Computed values

Within r2SCAN, aluminum at the Σ9 (221)[11̄0] symmetric tilt grain boundary in bcc molybdenum (0.89 nm² per solute atom) (remark: only its sign was checked against measurements) is found to have a Rice-Wang change in the work of separation per solute atom (negative if embrittling) (solute at its most stable site on either fracture surface) of -0.40 eV and a change in the work of separation per area (solute at its most stable site on either fracture surface) of -0.07 J/m².
Within RPBE, carbon impurity at the CSL Σ7 (213̄0)[0001] symmetric tilt boundary in close-packed hexagonal ruthenium (0.61 nm² per solute atom) (remark: only its sign in r2SCAN was checked against measurements; the host has moments that may be an artifact) is found to have a Rice-Wang change in the work of separation per solute atom (negative if embrittling) (solute at its most stable site on either fracture surface) of -0.42 eV.
Zn at the Σ3 (112)[1-10] symmetric tilt grain boundary in fcc Cu (one solute atom per 0.63 nm²) was studied in PBEsol (remark: only its sign in r2SCAN was checked against measurements), where its Rice-Wang change in the work of separation per solute atom (negative if embrittling) (solute left where the cleavage finds it) equals -0.19 eV.
C impurity at the Σ9 (221)[11̄0] symmetric tilt grain boundary in face-centered cubic Ir (0.89 nm² per solute atom) was studied in PBEsol (remark: only its sign in r2SCAN was checked against measurements), where its Rice-Wang change in the work of separation per solute atom (negative if embrittling) (solute at its most stable site on either fracture surface) equals -0.54 eV.